With PBE+D3, we obtain for a sheet of Sb2STe2 (+2.25% biaxial strain in its plane) (remark: doubtful) an E_vac − E_VBM of 6.34 eV.

Calculations on a 2D sheet of potassium iodide (KI) (cell parameters taken from TlI) with HSEsol yield an E_vac − E_VBM of 6.57 eV.